MoCl5 adsorbed on a full inhibitor layer of methanesulfonic acid (bound by MeSO3H + OH* → CH3SO3* + H2O; 3.4 per nm²) on a-SiO₂ with a surface OH coverage of 4.1 per nm² (slab cell with a surface area of 1.45 nm²) was studied in transition-state theory on rev-vdW-DF2//r2SCAN+rVV10 (remark: not checked against measurements; one patch of a glass that a learned potential made; the slab has a lower form; with estimated vibrations), where its log10 of the rate coefficient for molecular desorption in s⁻¹ at 250 °C equals 12.3.

Within transition-state theory on optB88-vdW//r2SCAN+rVV10, bis(tert-butylimido)bis(dimethylamido)molybdenum adsorbed on a full inhibitor layer of bis(dimethylamino)dimethylsilane (bound by SiMe2(NMe2)2 + H* → SiC4H12N* + C2H7N; 1.8 per nm²) on a-Al₂O₃ with a surface OH coverage of 7.2 per nm² (slab cell with a surface area of 1.11 nm²) (remark: not checked against measurements; crowded by its periodic images; one patch of a glass that a learned potential made; the slab has a lower form; with estimated vibrations) is found to have a log10 of the rate coefficient for molecular desorption in s⁻¹ at 150 °C of 9.5, a log10 of the rate coefficient for molecular desorption in s⁻¹ at 250 °C of 11.5 and a log10 of the rate coefficient for molecular desorption in s⁻¹ at 350 °C of 12.8.